{"formula": "orthorhombic BeHgZnS₃", "sg": "Imm2, orthorhombic", "xc": "HSE06", "lowest photon energy hν with α ≥ 10 μm⁻¹ [eV]": 3.338, "reflectivity R(λ = 589 nm) [%]": 19.84, "real part of the complex refractive index at 589 nm": 2.607, "extinction coefficient k at 589 nm": 0.000, "real part of the complex refractive index at 193 nm": 2.876, "extinction coefficient k at 193 nm": 1.131}
{"formula": "Ti2MnRh2CuGa2", "sg": "P-4m2", "xc": "HSE06", "density of states within about 0.2 eV of the Fermi energy [states/eV per atom]": 0.242, "modulus of rigidity (Hill average) [GPa]": 94.55, "polycrystalline Young's modulus (Hill) [GPa]": 244.1, "elastic stiffness c11 [GPa]": 333.3, "elastic stiffness c12 [GPa]": 104.0, "elastic stiffness c13 [GPa]": 151.5}